First-principles data

monoclinic zirconium oxide, Cu_Zr center, charge +2, spin 3/2, about C1 symmetry, nucleus: Zr with 7 O at 2.04 to 2.36 Å, 2.36 Å from the atom with the most spin | DD-PBE0 on HSE06 geometries (remark: hardly checked against measurements for such a metal; a lower, rearranged state exists; the ground state is unsure; the isotropic part is numerically unsure by about 3 MHz; the isotropic part lacks core polarization) | isotropic component of the ⁹¹Zr hyperfine tensor 5.72 MHz
HfZrO4 (Pc), N on O's site next to a vacancy of O, polar orthorhombic phase, Hf and Zr in alternate (001) planes, charge 0, spin 1/2, on the O site with 1 Hf and 2 Zr at a mean 2.11 Å and the O site with 2 Hf and 2 Zr at a mean 2.19 Å, about C1 symmetry, nucleus: Zr with 5 O at 2.04 to 2.26 Å and 1 N at 2.07 Å, 3.93 Å from the atom with the most spin | DD-PBE0 on HSE06 geometries (remark: the isotropic part is numerically unsure by about 3 MHz; the isotropic part lacks core polarization) | isotropic component of the ⁹¹Zr hyperfine tensor -14.0 MHz